Simulation summary

antiparallel bilayer of boron phosphide on WS2 in AbA Ba stacking, stacking sequence read from the bottom up, capital letters denote anions, lattice-matched by strain
functional: HSE06 on r2SCAN+rVV10 geometries
remark: not checked against measurements
calculated band gap: 1.4 eV

P-doped wurtzite Al₀.₇₅Sc₀.₂₅N (4.17% anion substitution), zero stress, one Al₃₆Sc₁₂P₂N₄₆ special quasirandom structure (SQS)
functional: DFT-HSE06
remark: this method missed its lab check
calculated band gap (counting any defect levels): 3.9 eV

TiO₂ in its rutile form, (110) epi layer, imposed strain = 25% of the fully clamped value on IrO₂, sp. gr. P42/mnm
functional: HSE06 on r2SCAN+rVV10 geometries
remark: not checked against measurements; its symmetry isn't settled; one mode may be slightly unstable
calculated band gap: 3.4 eV

anatase TiO2 with 1 N for O and 1 F for O in 16 formula units, lowest arrangement found, stress-free, space group Pmm2
functional: DFT (LDA)
remark: not checked against measurements
calculated band gap: 1.8 eV

(Sc + F)-doped rutile TiO₂ (16-f.u. cell, 1 Ti replaced with Sc, 1 O replaced with F), most stable of the configurations tested, unstressed, monoclinic Cm
functional: DD-PBE0 on r2SCAN+rVV10 geometries
remark: not checked against measurements
calculated band gap: 3.1 eV

polar orthorhombic (Pca21) ZrO2, (001) film at +3% biaxial strain
functional: DFT-r2SCAN
remark: not checked against measurements
calculated band gap: 4.5 eV

a 5-layer stack of WSe2 in AbA CaC BcB CbC BaB stacking, sites lettered from the bottom, anions in capitals
functional: optB86b-vdW
remark: not checked against measurements
calculated band gap: 1.1 eV

polar orthorhombic (Pca21) HfO2 with Sc on 6.25% of the cation sites and compensating vacancies on 1.56% of the O sites, (001) film at 0% biaxial strain, one quasi-random Hf30Sc2O63 cell
functional: HSE06 on r2SCAN+rVV10 geometries
remark: not checked against measurements
calculated band gap (counting any defect levels): 5.1 eV

ZnO, layered hexagonal, buckling suppressed by constraint, Mg dopant on 8.33% of cation sites, zero stress, one Zn₄₄Mg₄O₄₈ special quasirandom structure (SQS)
functional: HSE06 on r2SCAN+rVV10 geometries
remark: this method missed its lab check
calculated band gap (counting any defect levels): 2.8 eV

Y/Ta co-doped orthorhombic Pbcn HfO₂ with 12.5% Y and 12.5% Ta on the cation sites, zero stress, one Hf₂₄Y₄Ta₄O₆₄ special quasirandom structure (SQS)
functional: HSE06 on r2SCAN+rVV10 geometries
remark: not checked against measurements
calculated band gap (counting any defect levels): 5.8 eV

AlN (wurtzite), Gd content 33.3% of cation sites, (0001)-oriented film at +3% epitaxial strain, biaxial, one Al₃₂Gd₁₆N₄₈ special quasirandom structure, uniform switching through the hexagonal layered (h-BN-type) phase
functional: HSE06 on r2SCAN+rVV10 geometries
remark: 4f levels left out
calculated band gap (at the transition state): 2.4 eV

antipolar orthorhombic (Pbca) ZrO2 with La on 12.5% of the cation sites and compensating vacancies on 3.12% of the O sites, with the dopants filling adjacent cation planes in turn, normal to the polar phase's a axis, Zr₂₈La₄O₆₂ supercell, zero stress
functional: HSE06 on r2SCAN+rVV10 geometries
remark: not checked against measurements
calculated band gap (counting any defect levels): 5.2 eV

HfO₂ in the antipolar Pbca structure, dual-substituted on the cation sublattice with 3.12% Gd and 3.12% Ta, zero stress, one Hf₃₀GdTaO₆₄ special quasirandom structure (SQS)
functional: HSE06 on r2SCAN+rVV10 geometries
remark: not checked against measurements; 4f levels left out
calculated band gap (counting any defect levels): 5.4 eV

polar orthorhombic Hf₀.₅Zr₀.₅O₂ (space group Pca2₁), (001) layer biaxially strained by +1%, one Hf₁₆Zr₁₆O₆₄ quasirandom cell, no configurational averaging
functional: DFT-PBEsol
remark: not checked against measurements
calculated band gap: 4.0 eV

Al₀.₇₅Sc₀.₂₅N (wurtzite), La content 16.7% of cation sites, (0001) layer biaxially strained by +3%, one Al₂₈Sc₁₂La₈N₄₈ quasirandom cell, no configurational averaging
functional: HSE06 on r2SCAN+rVV10 geometries
remark: this method missed its lab check
calculated band gap (counting any defect levels): 3.1 eV

orthorhombic antipolar Hf₀.₅Zr₀.₅O₂ (space group No. 61, Pbca) containing gadolinium on 6.25% of its cation sites and charge-balancing oxygen vacancies on 1.56% of its O sites, εxx = εyy = +3% referred to the polar phase's (001) plane, this phase's own lowest-energy orientation, one SQS realization, Hf₁₅Zr₁₅Gd₂O₆₃
functional: DFT-PBEsol
remark: not checked against measurements; 4f levels left out
calculated band gap (counting any defect levels): 3.5 eV

5-layer stack of BN in Ab Ca Ab Ba Ab stacking, stacking sequence read from the bottom up, capital letters denote anions
functional: rev-vdW-DF2
remark: not checked against measurements
calculated band gap: 4.1 eV

(Sr, Mo) co-doped monoclinic ZrO₂ (P21/c) with 3.12% Sr and 3.12% Mo on the cation sites, zero stress, one Zr₃₀SrMoO₆₄ special quasirandom structure (SQS)
functional: DFT-HSE06
remark: not checked against measurements
calculated band gap (counting any defect levels): 3.2 eV

Ge-doped polar orthorhombic (Pca2_1) ZrO₂ with Ge on 6.25% of the cation sites and uncompensated vacancies on 1.56% of the O sites, zero stress, one Zr₃₀Ge₂O₆₃ special quasirandom structure (SQS)
functional: DFT-PBEsol
remark: not checked against measurements
calculated band gap (counting any defect levels): 2.5 eV

monoclinic HfO₂ (P21/c) with Sc on 6.25% of its metal sites, 1.56% of its O sites vacant as charge compensation and an extra 3.12% vacant without it, zero stress, one Hf₃₀Sc₂O₆₁ special quasirandom structure (SQS)
functional: HSE06 on r2SCAN+rVV10 geometries
remark: not checked against measurements
calculated band gap (counting any defect levels): 1.6 eV

(Li, Ta)-codoped w-AlN with Li on 12.5% and Ta on 12.5% of cation sites, zero stress, one Al₃₆Li₆Ta₆N₄₈ special quasirandom structure (SQS)
functional: DFT-HSE06
remark: this method missed its lab check
calculated band gap (counting any defect levels): 1.1 eV

polar Pca2₁ phase of HfO₂ with 6.25 cat.% Ce, εxx = εyy = -1% referred to the polar phase's (111) plane, this phase's own lowest-energy orientation, one SQS realization, Hf₃₀Ce₂O₆₄
functional: HSE06 on r2SCAN+rVV10 geometries
remark: not checked against measurements
calculated band gap (counting any defect levels): 4.1 eV

polar Pca2₁ phase of Hf₀.₅Zr₀.₅O₂ with 9.38 cat.% Ce, zero stress, one Zr₁₅Hf₁₄Ce₃O₆₄ special quasirandom structure (SQS)
functional: DFT-HSE06
remark: not checked against measurements
calculated band gap (counting any defect levels): 4.1 eV

B1 MgO with 2 substitutional Be on the Mg sublattice per 16-formula-unit supercell, one quasi-random supercell, (001)-oriented film, +1% epitaxial strain, P1 symmetry
functional: DD-PBE0 on r2SCAN+rVV10 geometries
remark: not checked against measurements
calculated band gap: 7.7 eV

polar orthorhombic (Pca21) ZrO2 with La on 6.25% of the cation sites and Nb on 6.25% of the cation sites, (001) film at -2% biaxial strain, one quasi-random Zr28La2Nb2O64 cell
functional: HSE06 on r2SCAN+rVV10 geometries
remark: not checked against measurements
calculated band gap (counting any defect levels): 4.6 eV

AlN (wurtzite), Sc content 41.7% of cation sites, (0001) layer biaxially strained by +3%, one Al₂₈Sc₂₀N₄₈ quasirandom cell, no configurational averaging
functional: HSE06 on r2SCAN+rVV10 geometries
remark: this method missed its lab check
calculated band gap (counting any defect levels): 3.2 eV

Ga-doped monoclinic ZrO₂ (P21/c) with Ga on 6.25% of cation sites and charge-compensating vacancies on 1.56% of O sites, zero stress, one Zr₃₀Ga₂O₆₃ special quasirandom structure (SQS)
functional: HSE06 on r2SCAN+rVV10 geometries
remark: not checked against measurements
calculated band gap (counting any defect levels): 5.2 eV

bilayer van der Waals heterostructure of HfSe₂ on ZrSe₂ with parallel AbC BcA stacking, stacking sequence read from the bottom up, capital letters denote anions, lattice-matched by strain
functional: HSE06 on r2SCAN+rVV10 geometries
remark: not checked against measurements
calculated band gap: 1.1 eV

zinc and silicon co-doped zinc blende GaN, 16.7 at.% Zn and 16.7 at.% Si on the cation sublattice, zero stress, one Ga₃₂Zn₈Si₈N₄₈ special quasirandom structure (SQS)
functional: DFT-PBEsol
remark: the same calculation in HSE06 missed its lab check
calculated band gap (counting any defect levels): 1.5 eV

monoclinic (P21/c) HfO₂:Zr, 75% cation substitution, dopants in successive adjacent cation planes perpendicular to the polar phase's c direction, Zr₂₄Hf₈O₆₄ supercell, zero stress
functional: DFT-PBEsol
calculated band gap (counting any defect levels): 3.6 eV

Al₀.₆₇Sc₀.₃₃N, layered hexagonal, buckling suppressed by constraint, Ga dopant on 16.7% of cation sites, film constrained in plane to the (0001) net of the wurtzite phase, equibiaxial strain -2%, alloy modeled by one Al₂₄Sc₁₆Ga₈N₄₈ SQS
functional: HSE06 on r2SCAN+rVV10 geometries
remark: this method missed its lab check
calculated band gap (counting any defect levels): 2.9 eV

monolayer α-In₂Se₃, relaxed from a polar start, fourfold metal below and sixfold above
functional: PBEsol with spin-orbit coupling
remark: not checked against measurements; another form is lower than the polar one
calculated band gap: 0.8 eV